Calculated properties

wurtzite AlN, hafnium–carbon complex (HfAl–CN), charge 0, atom: Hf with 1 C at 2.03 Å and 4 N at 2.05 to 2.93 Å, part of the defect
functional: r2SCAN ΔSCF
remark: such values missed their lab check, which had only other elements; the frozen core may make Hf's shifts 10 to 20% too large
Hf 4f XPS chemical shift vs. Hf on the Al site (q = +1): -1.35 eV
initial-state contribution to the Hf 4f core-level shift relative to substitutional Hf on the Al site in charge state +1: -1.23 eV
final-state contribution to the Hf 4f core-level shift relative to Hf on the Al site in charge state +1: -0.12 eV